DFT results

Task: estimate the LMBJ result for ScAlN₂ (No. 123) (under 2 GPa).
Answer: computed bandgap 1.70 eV

Q: What does PET-OMat-S (machine-learned potential) give for ScHfN₂ (No. 194)?
A: The volume is 11.7 Å³/atom.

As measured, Si0.5Ge0.5 (alloy, amorphous) has an optical gap of 1.45 eV (film, hydrogenated a-Si,Ge:H, about 50 at.% Ge, glow discharge, Tauc plot).
Q: What does HSE06 hybrid DFT give for SiGe (No. 160)?
A: The computed bandgap is 1.10 eV.

Q: What does DFT (PBEsol) give for KGaGe (P63/mmc)?
A: The volume is 27.4 Å³/atom.

Q: What does r2SCAN meta-GGA give for Cd₃HgSb₄P₄ (No. 160)?
A: The computed bandgap is 0.00 eV.

Task: estimate the r2SCAN meta-GGA result for magnesium germanium nitride (No. 156).
Answer: volume 11.9 Å³/atom

Q: What does r2SCAN meta-GGA give for LuTiSn (No. 129)?
A: The ρ_0 × λ (∥ c) is 43.07 10⁻¹⁶ Ω m².

Task: estimate the AM05 result for TaW2Ti (Imm2).
Answer: formation energy -0.07 eV per atom

Task: estimate the DD-r²SCANH result for HfSiC₂ (No. 186) (under 2.5 GPa).
Answer: computed bandgap 1.79 eV

Q: What does r2SCAN meta-GGA give for BaPtGa (No. 187)?
A: The phonon-limited in-plane resistivity ρ_ab at room temperature is 35.51 micro-ohm cm, the c-axis electron-phonon resistivity at room temperature is 73.78 micro-ohm cm, the λ_ep is 0.641 and the electron mean free path at room temperature is 3.966 nm.

Task: estimate the GW (G0W0@HSE06) result for SiBr₂Cl (No. 12) (under 2 GPa).
Answer: computed bandgap 6.85 eV

Task: estimate the DFT (PBEsol) result for TiCo₄Cu₃ (No. 139).
Answer: net magnetic moment μ 0.58 μ_B/atom